HSE06 hybrid DFT predicts that Ca6Pd5Ag (Cmmm, no. 65) has an electronic DOS in a window of about ±0.4 eV centered on the Fermi energy of 0.282 states/eV per atom.
r²SCAN+rVV10 predicts that WFePd6 (P4/mmm) has an electronic DOS in a window of about ±0.4 eV centered on the Fermi energy of 0.707 states/eV per atom, a spin polarization near the Fermi level of -37.82 % and a largest local spin magnetic moment μ_spin of 3.541 Bohr magnetons.